Calculated properties

DFT-HSE06 run on Ni6GeTe2 in #107, (100) face, 5.5 Å film finished: calculated E_gap = 0.00 eV